Calculations on Hf<sub>In</sub> (site 2 of 2) in In<sub>2</sub>Ga<sub>5</sub>P<sub>7</sub> in Cm (1 in 4) with r2SCAN yield a substitutional energy of 0.3 eV. Calculations on Bi<sub>Sb</sub> (next to 3 Ca, 1 Hf and 2 Zr) in Ca<sub>2</sub>HfZrSb<sub>4</sub> in P2/m (1 in 16) with PET-OMat-S (machine-learned potential) yield a substitutional energy of 0.6 eV. Calculations on Bi<sub>Te</sub> in Hf<sub>3</sub>S<sub>3</sub>Se<sub>2</sub>Te in P3m1 (1 in 4) with rMS-RPBEl (remark: doubtful: it includes the strain energy of another functional's geometry) yield a substitutional energy of 1.3 eV. Calculations on Pd substituting for Mo in wolframite-type MgMoO4 in P2/c (1 in 4) with r2SCAN+rVV10 (remark: doubtful: it includes the strain energy of another functional's geometry) yield a substitutional energy of 9.4 eV. With PET-OMat-S (machine-learned potential), we obtain for Sb<sub>Ge</sub> in Mg<sub>3</sub>PtAl<sub>3</sub>Ge<sub>2</sub> in P-62m (1 in 6) a substitutional energy of 0.2 eV. Calculations on Nb substituting for Mo in Ti2WMoC3 in P1 (1 in 4) with MS0 (remark: doubtful: it includes the strain energy of another functional's geometry) yield a substitutional energy of -0.7 eV. With HSE06, we obtain for Al substituting for Ga in MgGa2SnAs4 in I-42m (1 in 8) (remark: doubtful: it includes the strain energy of another functional's geometry) a substitutional energy of -0.4 eV. Calculations on Cd substituting for In in Mg2RuIn in P63/mmc (1 in 8) with PET-MAD-S 1.6 (machine-learned potential) yield a substitutional energy of 0.7 eV. Calculations on Al<sub>Si</sub> (5-fold site) in Ca<sub>2</sub>Pt<sub>4</sub>GaSi<sub>3</sub> in C222 (1 in 9) with rev-vdW-DF2 (remark: doubtful: it includes the strain energy of another functional's geometry) yield a substitutional energy of -0.2 eV. Calculations on Pt<sub>Ir</sub> in YTiNbIr<sub>2</sub> in I-4m2 (1 in 10) with HSE06 (remark: doubtful: it includes the strain energy of another functional's geometry) yield a substitutional energy of -0.1 eV. Calculations on La substituting for Nd in NdRu2Si2 in I4/mmm (1 in 5) with PBEsol yield a substitutional energy of -0.1 eV. With SevenNet-0 (machine-learned potential), we obtain for S substituting for O (site 3 of 4) in Y3BiO7 in Cmcm (1 in 28) a substitutional energy of 2.9 eV. Calculations on I<sub>Te</sub> in AgInSeTe in R3m (1 in 7) with r2SCAN yield a substitutional energy of -0.5 eV. Calculations on Bi<sub>Te</sub> (site 2 of 5) in Ga<sub>3</sub>AlSeTe<sub>5</sub> in Cm (1 in 15) with r2SCAN+D4 yield a substitutional energy of 1.2 eV. With PET-OMat-S (machine-learned potential), we obtain for Cu<sub>Rh</sub> in Sr<sub>3</sub>Rh<sub>4</sub>Bi<sub>4</sub> in I-42m (1 in 12) a substitutional energy of 0.5 eV. Calculations on Pb<sub>Al</sub> (6-fold site) in Y<sub>3</sub>Ag<sub>2</sub>Al<sub>7</sub> in C2/m (1 in 21) with PET-OMat-S (machine-learned potential) yield a substitutional energy of 1.4 eV.